{"formula": "Mg₄CuGa", "sg": "I422, tetragonal", "case": "Ag_Mg center, 1 out of 16", "xc": "TM", "remark": "doubtful: it includes the strain energy of another functional's geometry", "ΔE_sub [eV]": 0.08}
{"formula": "FePtNi", "case": "(100) film, about 8 Å thick (on the ordered crystal's own axes)", "xc": "DFT (PBEsol)", "length of lattice vector a [Å]": 4.543, "b [Å]": 7.778, "mean nearest-neighbor separation [Å]": 2.522, "vertical height h between the lowest and highest atoms [Å]": 6.400}
{"formula": "La₃YSb₄", "sg": "Cmmm, orthorhombic", "case": "neutral V_Y center, supercell size: 32 atoms", "xc": "HISS", "density of states within about 0.4 eV of the Fermi energy [states/eV per atom]": 0.323}
{"formula": "B3 beryllium telluride", "case": "Ge_Te center, 1 out of 27", "xc": "DFT (PBEsol)", "remark": "doubtful: the moment doesn't fit the electron count, so bands are partly filled on this k-mesh", "net magnetic moment of the simulation cell (spin only) [μB]": 1.25, "largest local magnetic moment (spin contribution) [μB]": 0.233}
{"formula": "U₂PtC₂", "sg": "I4/mmm, tetragonal", "case": "(110) surface, 9.8 Å thick layer", "xc": "CHGNet 0.3.0 (machine-learned potential)", "surface formation energy [J m-2]": 0.93}
{"formula": "Ca₂Pd", "sg": "P-62m, hexagonal", "case": "(10-10) surface, 20.5 Å thick layer", "xc": "DFT-LDA", "density of states within about 0.2 eV of the Fermi energy [states/eV per atom]": 0.470}
{"formula": "GeSSe", "sg": "Pmm2, orthorhombic", "case": "freestanding sheet, 3 monolayers", "xc": "rVV10", "cleaving energy [J m-2]": 0.37}
{"formula": "AcScTeO6", "sg": "P312", "case": "neutral Li interstitial, 27-atom cell, from the pure elements", "xc": "LAK", "remark": "doubtful: it includes the strain energy of another functional's geometry", "formation energy E_f [eV]": -0.30}
{"formula": "Nb2WMo2S10", "sg": "Cm", "xc": "r²SCAN+D3(BJ)", "length of lattice vector a [Å]": 12.19, "b [Å]": 3.247, "c [Å]": 14.44, "density [g/cc]": 5.324, "mean nearest-neighbor separation [Å]": 2.411, "lattice angle β of the conventional cell [°]": 105.8}
{"formula": "MgNiO₃", "sg": "R-3, rhombohedral", "case": "(0001) surface, 9.0 Å thick layer", "xc": "TASK", "electron affinity [eV]": 6.00}
{"formula": "NaNiO₆I", "sg": "P312, trigonal", "case": "(11-20) surface, 9.9 Å thick layer", "xc": "HISS", "ionisation energy [eV]": 9.59}
{"formula": "Li₂TlI₃", "sg": "P-4m2, tetragonal", "case": "neutral Iᵢ center, relative to the pure elements, supercell of 48 atoms", "xc": "hybrid DFT (HSE06)", "remark": "doubtful: it includes the strain energy of another functional's geometry", "formation energy E_f [eV]": 1.24}
{"formula": "Co3AuSn2", "sg": "P-3m1", "case": "(10-10) surface, 11.2 Å film", "xc": "hybrid DFT (HSE06)", "density of states within about 0.2 eV of the Fermi energy [states/eV per atom]": 0.264, "spin polarisation in the vicinity of the Fermi level [%]": 1.43, "largest local magnetic moment (spin contribution) [μB]": 2.034}
{"formula": "SrV₄O₁₀", "sg": "P-1, triclinic", "case": "Pd_V center (site 2 of 4), 1 out of 8", "xc": "DFT (r2SCAN)", "length of lattice vector a [Å]": 6.140, "b [Å]": 7.372, "c [Å]": 9.042, "average distance from the impurity site to the 5 nearest atoms [Å]": 1.966, "relative change in volume per atom [%]": 1.591}
{"formula": "dittmarite-type KH₂MnPO₅", "case": "(100) surface, 11.3 Å thick layer", "xc": "DFT (r2SCAN)", "remark": "not the ground state", "electron affinity [eV]": 1.64}
{"formula": "ordered PdTe₀.₅SeS₀.₅", "sg": "P2₁, monoclinic", "case": "(100) surface, 18.3 Å thick layer", "xc": "MS-PBEl", "calculated E_gap [eV]": 0.00}
{"formula": "SrCaMnSe₃", "sg": "Cmcm, orthorhombic", "case": "P_Se center (6-fold site), 1 out of 18", "xc": "hybrid DFT (HSE06)", "remark": "not the ground state", "calculated widest gap in the density of states around EF [eV]": 1.646, "net magnetic moment of the simulation cell (spin only) [μB]": 29, "largest local magnetic moment (spin contribution) [μB]": 4.398}
{"formula": "AgCuS (silver copper sulfide)", "sg": "Pnma, orthorhombic", "case": "(100) surface, 15.9 Å thick layer", "xc": "sX-LDA", "electron affinity [eV]": 3.14}
{"formula": "TlSe-type InGaSe2", "sg": "I4/mcm", "case": "Cd substituting for Ga, 1 in 8", "xc": "r²SCAN+SOC", "remark": "doubtful: it includes the strain energy of another functional's geometry", "ΔE_sub [eV]": 0.80}
{"formula": "Cs₂InCl₅", "sg": "I4mm, tetragonal", "xc": "GW (G0W0 from PBEsol)", "calculated widest gap in the density of states around EF [eV]": 6.070, "calculated HOMO-LUMO energy gap ΔEHL [eV]": 6.070}
{"formula": "FeIr₆Ga₅", "sg": "C2/m, monoclinic", "case": "Al_Ga center (site 3 of 3), 1 out of 10", "xc": "PBEsol+DMFT", "max. long-lived d moment (PM state) [μB]": 2.826, "largest equal-time local magnetic moment of any d shell [μB]": 2.960}
{"formula": "TaPd", "sg": "P4/nmm, tetragonal", "case": "Y_Pd center, 1 out of 16", "xc": "DFT (r2SCAN)", "ΔE_sub [eV]": 2.46}
{"formula": "SnHg₃Se₄", "sg": "Pmn2₁, orthorhombic", "case": "(010) surface, 15.0 Å thick layer", "xc": "SevenNet-0 (machine-learned potential)", "surface formation energy [J m-2]": 0.10}
{"formula": "ordered GaP₀.₅As₀.₅", "sg": "P-4m2, tetragonal", "case": "neutral V_Ga center (next to 4 P), supercell size: 32 atoms", "xc": "DFT (r2SCAN)", "average outward displacement of the defect's nearest neighbors [Å]": -0.055, "largest displacement magnitude among host-lattice atoms [Å]": 0.079}